* β-Si$_{3}$N$_{4}$(0001) with 6.0 NH$_{2}$/nm² and 6.0 NH/nm², band of the antisymmetric Hf-N stretch of NH2 bonded to Hf (2 modes per cell) at the reacting site after the step N-HfCl(NH2)2* + NH3 → N-Hf(NH2)3* + HCl (earlier: HfCl4 binds at N-H and loses Cl as HCl, then NH3 replaces the grafted group's Cl with NH2, releasing HCl (twice)), 1.5 nm² per periodic cell: r2SCAN+rVV10 (remark: the product may have lower forms; less sure, as it couples to atoms that were held) assigned motion's contribution to the vibrational band 63 %
* α-cristobalite SiO2(101) with 4.9 single silanols per nm², band of the bend of CH bonded to two C and O (2 modes per cell) at the reacting site after the step O-HfCl3* + iPrOH → O-HfCl2(OiPr)* + HCl (earlier: HfCl4 binds at O-H and loses Cl as HCl), 1.6 nm² cell: r2SCAN+rVV10 (remark: the product may have lower forms) assigned motion's contribution to the vibrational band 69 %